Calculated properties

Crystal  Symmetry  System  Method  Remark  Result
CuAl$_{2}$  #140  randomly distributed Hf_Al substitutional defects, Al-site fraction 4%, overall site fraction 2.9/100, no phonons, direction-averaged  LDA + Kubo-Greenwood on PBEsol geometries  many defects may have changed form on relaxing  residual resistivity 28.1 μΩ cm; residual resistivity per defect concentration 9.8 μΩ cm per % of sites
Zr substituting for Hf at the ($\bar{1}$11) twin boundary in monoclinic HfO$_{2}$  -  in charge state 0, with 1.32 nm² of boundary area per solute atom  hybrid DFT (HSE06)  not checked against measurements  segregation energy from a substitutional site in bulk HfO2 (negative if bound) (most stable site) -0.10 eV
the reaction CH3N(CH3)CH2CHNCH3* → CH3N(CH3)CH2CHNCH2* + H* on Al-terminated NiAl(100)  -  -  rev-vdW-DF2  this method missed its lab check  activation barrier from the adsorbed reactant 0.67 eV; energy of the transition state relative to the gas-phase reactant -2.78 eV
diffusion of the pair of substitutional F and a vacancy on N sites along the (10-12) twin boundary in WC-type TaN  -  -  RPBE  not checked against measurements  migration barrier (along [1-210]) 3.09 eV; migration barrier (along [10-1-1]) 4.68 eV; migration barrier in the easiest direction minus the bulk's -0.33 eV; migration barrier in the easiest direction minus the bulk's, plus the segregation energy -5.20 eV
tetragonal (P42/nmc) Hf$_{0.5}$Zr$_{0.5}$O$_{2}$ co-doped with 6.25 at.% Mg and 12.5 at.% Ta (cation basis)  -  fully relaxed Hf$_{13}$Zr$_{13}$Ta$_{4}$Mg$_{2}$O$_{64}$ supercell, one special quasi-random structure  DFT (r2SCAN)  not checked against measurements; the tetragonal cell is distorted, and is tetragonal only on average  mean optical permittivity 4.89
amorphous InGaO_x (In/Ga = 2/1)  -  In atom (bonded to 6 O at 2.08 to 2.38 Å), defect-free quenched configuration #7  HSE06 on r2SCAN geometries  such values missed their lab check, which had only other elements; a learned potential made the glass  quadrupole coupling C_Q of ¹¹⁵In 282 MHz
transition state of the gas-phase silylation Ir(acac)(cod) + SiH2Cl2 → Ir(SiHCl2)(cod) + Hacac  -  singlet path, step 2 of 2; Hacac: acetylacetone (enol), acac: acetylacetonate, cod: 1,5-cyclooctadiene  ωB97X-D3(BJ)  -  H-O distance (bond that the reaction forms) 1.56 Å; H-O Mayer bond order (bond that the reaction forms) 0.09
Sn substituting for Ga near the a-Al$_{2}$O$_{3}$/a-InGa$_{3}$Zn$_{2}$O$_{8}$ interface  -  at a depth of 0.7 Å in amorphous InGa$_{3}$Zn$_{2}$O$_{8}$ from interface 1, 4-fold coordinated by O  hybrid DFT (HSE06)  one site in one model; the glass itself may hold the carrier; includes a wider rearrangement of the stack; not converged with the cell's size; this method missed its lab check; includes rebonding  mass-weighted displacement ΔQ between the charge states (+1/-1) 25.1 amu^½ Å
cyclic C(CH$_{2}$O)CHCHCHCH adsorbed on the Pt(111) surface  -  -  rev-vdW-DF2  -  net Bader charge on the adsorbate -0.21 e; work function change on adsorption (one adsorbate per 1.29 nm²) -0.99 eV; highest harmonic wavenumber of the adsorbate 3105 cm-1
Ti$_{2}$AlN  #194  vacancy-mediated In diffusion, occupying the Al lattice site, associated with a missing Al atom  PBEsol on r2SCAN geometries  the same calculation in r2SCAN missed its lab check; diffusion in real samples may be far faster  activation energy of diffusion with equilibrium vacancies (against bulk Al) 3.78 eV
[M − C3H7]⁺ formation by electron-impact dissociative ionization of gas-phase M = Hf(i-C3H7)Cl$_{3}$, e⁻ + M → HfCl$_{3}$⁺ + •CH(CH3)2 + 2 e⁻  -  -  CCSD(T)//ωB97X-D3(BJ)  not checked against measurements  thermochemical threshold energy at 0 K 10.85 eV
H/Si(100)-(2×1) at 1 ML coverage (one H on each dimerized Si)  -  band of the C-C stretch of CH3 bonded to C (mixed with the rock of CH3 bonded to C; the 3rd highest in wavenumber of 3 such; 4 modes per cell) at the reacting site after the step Si-H* + Hf(NEt2)4 → Si-Hf(NEt2)3* + HNEt2, 1.2 nm² surface cell  r2SCAN+rVV10  the product may have lower forms  harmonic wavenumber of the band's lowest mode 899 cm-1; harmonic wavenumber of the band's highest mode 938 cm-1
SiH3N(CH3)2 adsorbed on Si-terminated PtSi(011) (axes b < a < c) precovered with 15.8 Si per nm²  -  1.58 nm² cell  rev-vdW-DF2  the surface itself rearranges; the search may have missed a lower arrangement of the layer  shortest bond from adsorbate N to surface Si 2.01 Å; C-N bond length within the adsorbate 1.50 Å; N-Si bond length within the adsorbate 1.84 Å; longest Si-H bond length within the adsorbate 1.49 Å
Si-Si bond oxidation of Si(OH)$_{3}$-Si(SiH$_{3}$)$_{2}$GeH$_{3}$ (SiGe cluster model) by peracetic acid in aqueous solution  -  extra explicit H2O: 3, etchant: 1 mol/L, reaction type: multistep oxidation  ωB97M-V/C-PCM//B3LYP-D4  this method missed its lab check  Gibbs energy of the reactant complex relative to the separated reactants (25 °C) 21.0 kJ/mol; Gibbs energy of the first transition state relative to the separated reactants (Si-O forms and H transfer, 25 °C) 78.2 kJ/mol; Gibbs energy of the first intermediate relative to the separated reactants (adduct, 25 °C) 68.9 kJ/mol; Gibbs energy of the second intermediate relative to the separated reactants (adduct, 25 °C) 51.0 kJ/mol; Gibbs energy of the third transition state relative to the separated reactants (Si-O forms, Si-Si breaks, O-O breaks and H transfer, 25 °C) 74.7 kJ/mol; Gibbs energy of the product complex relative to the separated reactants (25 °C) -497.1 kJ/mol
α-GaN  -  interstitial Mo atom, charge +1, spin 1/2, about C3v symmetry, nucleus: Mo with 6 N at 2.25 to 2.36 Å and 6 Ga at 2.30 to 2.69 Å, part of the defect and with the most spin  hybrid DFT (HSE06)  transition-metal guests' couplings missed their lab check; the orbital term is left out, and may be large  principal ⁹⁵Mo hyperfine value (smallest in size) 32.6 MHz; principal ⁹⁵Mo hyperfine value (middle in size) 101 MHz; principal ⁹⁵Mo hyperfine value (largest in size) 101 MHz; core-polarization part of the isotropic ⁹⁵Mo hyperfine coupling 13.8 MHz
H$_{2}$* → 2 H* on Ru(0001) with 1.9 nm⁻² of preadsorbed hexafluoroacetylacetonate  -  1.59 nm² cell, hfac: hexafluoroacetylacetonate  harmonic transition-state theory on rev-vdW-DF2  this method missed its lab check on clean surfaces' barriers  log10 of the forward rate constant in s⁻¹ (200 °C) 13.0; log10 of the forward rate constant in s⁻¹ (300 °C) 13.1; log10 of the forward rate constant in s⁻¹ (400 °C) 13.1; log10 of the backward rate constant in s⁻¹ (300 °C, per site at unit coverages) 5.7; log10 of the reaction probability per collision from the gas (300 °C, if the layer doesn't block it) 0.0
Si$_{0.5}$Ge$_{0.5}$(100)-(2×1) slab with every dimer atom bonded to a single Cl  -  etch step (*GeCl)(*Si)2SiCl + H(g) → Si-H-Si, with the radical bridging the two atoms whose bond has parted (H• breaking the Si-Si back bond), initial Si coordination: Cl at 2.05, Si at 2.35, Si at 2.36, Ge at 2.47 Å, lateral cell area 1.22 nm²  r2SCAN+rVV10  its electronic state is in doubt; one random arrangement of the alloy  length of the new Si-H bond in the product 1.68 Å
clean rutile SnO$_{2}$(110) surface  -  reaction Sn(tfac)4* + 4 H* (on O) → Sn vacancy holding 4 H + Sn(tfac)4(g) (tfac = trifluoroacetylacetonate) at a top Sn atom (originally bonded to 5 O), 1.29 nm² supercell  RPBE//r2SCAN+rVV10  not checked against measurements; a state may be metastable; crowded by its periodic images; sensitive to the slab's thickness  desorption energy of the etch product -2.19 eV
pristine (0001) facet of α-phase Al$_{2}$O$_{3}$  -  Cl atom (bonded to Al of the surface) of reacted WCl6 (split into Cl5OW (with O from the slab, on Al) and Cl (on Al)), areal coverage of 0.73 per square nanometer  r2SCAN ΔSCF on r2SCAN+rVV10 geometries  not checked against measurements; other products may be lower  core-level Cl 2p3/2 binding-energy shift (relative to Cl bonded to W in gaseous WCl6) -1.80 eV; initial-state part of the Cl 2p3/2 shift (relative to Cl bonded to W in gaseous WCl6) -1.90 eV; final-state (screening) part of the Cl 2p3/2 shift (relative to Cl bonded to W in gaseous WCl6) 0.10 eV
amorphous InGaO_x (In/Ga = 1/1)  -  Ga atom (bonded to 4 O; 3.84 Å from the defect) at an O vacancy holding one H (charge +1; as H on metal; the missing O was bonded to 2 In and 1 Ga; nearest metals Ga at 1.7 Å, In at 2.2 Å, In at 2.3 Å, In at 3.6 Å and In at 3.7 Å)  HSE06 on r2SCAN geometries  such values missed their lab check; a learned potential made the glass; the sign means little, as η is near 1  quadrupole coupling C_Q of ⁷¹Ga -17.9 MHz
Zn at the Σ11 symmetric tilt grain boundary of bcc Mo with boundary plane (113) and tilt axis [1$\bar{1}$0]  -  Γ = 1/0.99 atoms/nm²  DFT (PBEsol)  only its sign in r2SCAN was checked against measurements  Rice-Wang change in the work of separation per solute atom (negative if embrittling) (solute at its most stable site on either fracture surface) -1.01 eV
cubic Y2O3  Ia-3  F on O's site next to Hf on Y's site, charge -2, spin 1, on the Y site with 6 O at a mean 2.28 Å, about C1 symmetry, nucleus: Y with 5 O at 2.26 to 2.34 Å and 1 F at 2.32 Å, 3.69 Å from the atom with the most spin  hybrid DFT (HSE06)  hardly checked against measurements for such a metal; the orbital term is left out, and may be large; the isotropic part lacks core polarization  principal ⁸⁹Y hyperfine value (smallest in size) -9.75 MHz; principal ⁸⁹Y hyperfine value (middle in size) -10.2 MHz; principal ⁸⁹Y hyperfine value (largest in size) -12.4 MHz
cyclo[CH(CH3)CH2CH2CH2CH2] adsorbed on Ir(100)  -  -  rev-vdW-DF2  this method missed its lab check on binding energies  harmonic free energy of adsorption at 10 Pa (200 °C) 0.35 eV; harmonic free energy of adsorption at 10 Pa (300 °C) 0.61 eV; harmonic free energy of adsorption at 10 Pa (400 °C) 0.86 eV
Ga$_{2}$O$_{3}$ in the amorphous phase  -  O atom (bonded to 3 Ga; 2.23 Å from the defect) at interstitial H (charge -1; as H on metal; nearest metals Ga at 1.5 Å, Ga at 2.6 Å, Ga at 2.6 Å, Ga at 2.7 Å and Ga at 3.4 Å)  DFT (r2SCAN)  not checked against measurements; a learned potential made the glass; usually not the lowest form at this charge; without the cell's charged background, about 0.2 eV higher per unit of positive charge; with the core hole its sign may differ  initial-state O 1s binding-energy shift (relative to its element's mean in the defect-free film) -0.43 eV; initial-state O 1s binding-energy shift (relative to the same atom without the defect) -0.14 eV
c-BN  -  substitutional C on the B site next to substitutional Si on the B site, charge +1, spin 1/2, about Cs symmetry, nucleus: B with 4 N at 1.54 to 1.60 Å, 2.59 Å from the atom with the most spin, mean of 2 alike  hybrid DFT (HSE06)  this charge is never the stable one; in a test radical the isotropic part was over 25% off the all-electron value  principal ¹¹B hyperfine value (smallest in size) 3.37 MHz; principal ¹¹B hyperfine value (middle in size) 4.15 MHz; principal ¹¹B hyperfine value (largest in size) 7.54 MHz; core-polarization part of the isotropic ¹¹B hyperfine coupling -0.88 MHz
hydroxylated α-cristobalite SiO$_{2}$(101) with 4.9 single silanols per nm²  -  reaction O-VO(OiPr)2* + H2O → O-VO(OH)(OiPr)* + iPrOH (co-reactant's ligand exchange; following O-H* + VO(OiPr)3 → O-VO(OiPr)2* + iPrOH; the grafted V is bonded to one O of the surface), 1.63 nm² supercell  HSE06-D3(BJ)//r2SCAN+rVV10  r2SCAN+rVV10 missed its lab check on barriers; the reference surface relaxed to a lower form  activation barrier (from the adsorbed state) 0.83 eV; transition-state energy (relative to the separated reactants) 0.14 eV; reverse barrier (from the adsorbed products) 0.64 eV; overall barrier (largest rise from any state to a later one, desorption included) 1.02 eV
bilayer of GaSe-type GaInSe2 (Se-Ga-In-Se from the bottom) on ZrSe2 in AbC BaaB stacking  -  stacking order: bottom → top, anions: uppercase, in-plane lattices: strained to match  rev-vdW-DF2 with spin-orbit coupling  not checked against measurements  valence band maximum relative to the vacuum above (at Γ) -5.943 eV; share of the valence band maximum on layer 1 from the bottom 0.00 %; share of the valence band maximum on layer 2 from the bottom 100 %; conduction band minimum relative to the vacuum above (at M) -5.590 eV; share of the conduction band minimum on layer 1 from the bottom 99 %; share of the conduction band minimum on layer 2 from the bottom 1 %
WBr5/Si2H6 thermal ALD process for W on W(110)  -  doses: 10 Pa for 2 s then 100 Pa for 10 s, with 5 s purges  a mean-field microkinetic model on optB88-vdW//rev-vdW-DF2 (worse than guessing on published processes)  this model missed its lab check; self-limited growth; the outcome rests on a by-product's vapour pressure, which is very unsure  net W growth per cycle (200 °C) 11 atoms/nm²
HfO2/SiO2 on Si0.75Ge0.25(001) strained to Si  -  interstitial H (charge -1; 1.3 Å into the amorphous SiO2 from the Si0.75Ge0.25/SiO2 interface at the channel's lower face; nearest its centre are H at 0.0 Å, Si at 1.5 Å and H at 2.3 Å) in a stack  PBEsol on HSE06 geometries  atoms' shifts narrowly missed their lab check; one small model of the interface; the alloy is an ordered stand-in  initial-state Si 2p binding-energy shift caused by the defect (one atom 1.5 Å from the defect's centre) -0.52 eV; initial-state O 1s binding-energy shift caused by the defect (one atom 2.5 Å from the defect's centre) -0.31 eV; initial-state O 1s binding-energy shift caused by the defect (one atom 2.7 Å from the defect's centre) -0.19 eV; initial-state O 1s binding-energy shift caused by the defect (one atom 3.0 Å from the defect's centre, the lower in value of 2 sorts there) -0.07 eV; initial-state O 1s binding-energy shift caused by the defect (one atom 3.0 Å from the defect's centre, the higher in value of 2 sorts there) 0.07 eV; initial-state Ge 2p binding-energy shift caused by the defect (one atom 3.1 Å from the defect's centre) -0.25 eV
Ge  #227  ordered substitutional alloy with Be occupying 1/16 of the Ge sites, charge-neutral Ge$_{15}$Be cell with F$\bar{4}$3m symmetry  RPBE  -  mean lattice constant a (of the host's cell) 5.750 Å
CHCN* dissociation into CH* and CN* on the Co/Si-terminated CoSi$_{2}$(110) surface  -  -  harmonic transition-state theory on optB88-vdW//rev-vdW-DF2  the same calculation in rev-vdW-DF2 missed its lab check on barriers; the barrier may be too low, as DFT didn't follow the whole path  log10 of the forward rate constant in s⁻¹ (200 °C) 0.7; log10 of the forward rate constant in s⁻¹ (300 °C) 2.8; log10 of the forward rate constant in s⁻¹ (400 °C) 4.3; log10 of the backward rate constant in s⁻¹ (300 °C, per site at unit coverages) 5.2
cubic SrTiO$_{3}$ (Pm-3m) containing 1.0×10²¹ cm⁻³ substitutional H on O sites (2.08% site fraction)  -  periodically repeated neutral dopants, lattice constants fixed at the undoped r2SCAN values, no SOC  DFT (r2SCAN)  the same calculation in HSE06 missed its lab check  optical effective mass (undoped host with as many electrons in rigid bands) 0.737 m_e; unscreened plasma energy (undoped host with as many electrons in rigid bands) 1.40 eV